Computed values

r2SCAN+rVV10 gives a wurtzite-type Ga<sub>0.67</sub>Sc<sub>0.33</sub>N(0001) capacitor with N-terminated HfN(111) electrodes at zero bias (rock-salt HfN strained to fit a film 8 cation layers thick, ordered alloy with the less common cation in zigzag chains, sharp interfaces, single domain, polarized away from the interface in question) (remark: not checked against measurements; an electrode reconstructed) an areal density of N(film)–Hf(electrode) contacts of 7.0 per nm², a min. contact length (film N to electrode Hf) of 2.05 angstrom, an average N(film)–Hf(electrode) contact distance of 2.05 angstrom, an areal density of Ga(film)–Hf(electrode) contacts of 14.1 per nm², a min. contact length (film Ga to electrode Hf) of 3.34 angstrom and an average Ga(film)–Hf(electrode) contact distance of 3.36 angstrom.